Computed values

monoclinic Ga2O3, (100) slab, t_film = 11.9 Å | PBE | VBM depth below vacuum: 7.02 eV
rhombohedral CdZnTe2 (R3m), (11-20) slab, t_film = 6.8 Å | PBE0@PBE | VBM depth below vacuum: 6.14 eV
trigonal B6N3SbP2 (P31m) | r2SCAN+SOC (remark: doubtful: the cell and its end members may not have kept one structure) | mixing enthalpy with respect to P3m1 B2NP and P3m1 B2NSb: 45.92 meV per atom
cubic BaCaZrHfO6 (F-43m) | PET-MAD-S 1.6 (machine-learned potential) | average volume per atom: 14.2 Å^3/atom
Hf2InC MAX phase (P63/mmc), B substituting for C, 12.5% B | LDA | density of states N(E) averaged over approximately EF ± 0.4 eV: 0.307 states/eV per atom
4H-Ag (P63/mmc), (0001) surface, 4.8 Å film | EAM (force field) | surface formation energy: 0.61 J m⁻²; vs lab value: Ag (Fm-3m): mean surface energy 1.1 J/m² (solid-vapour, at the melting point)
tetragonal Fe3Co2 (I4/mmm), (001) slab, t_film = 7.0 Å | PET-OMat-S (machine-learned potential) | surface formation energy: 2.69 J m⁻²
ScGaO3 (R-3) | PBEsol | ΔHf: -2.74 eV/atom
monoclinic Sn2GeSi3N8 (Pm) | HSE06@PBE | theoretical band gap: 2.98 eV
NbW2MoS8 (P3m1) | rVV10 (remark: doubtful) | density of states N(E) averaged over approximately EF ± 0.4 eV: 0.188 states/eV per atom
monoclinic TaNbO5 (P21/m), (010) slab, t_film = 9.6 Å | PBE | electron affinity (EA): 4.14 eV
HfTaPtSe6, S substituting for Se (next to 1 Hf and 2 Ta) in a sheet, 1 in 18 | r2SCAN (remark: doubtful: it includes the strain energy of another functional's geometry) | substitution energy E_sub: -0.43 eV